First-principles data

| crystal | space group | system | method | net atomic charge of H from Bader analysis, defect charge state +1 [e] | net atomic charge of H from Bader analysis, defect charge state -1 [e] |
|---|---|---|---|---|---|
| ordered Mg0.5Zn0.5O | No. 26 | H(i) center, an ordered alloy | r2SCAN meta-GGA | 0.53 | -0.65 |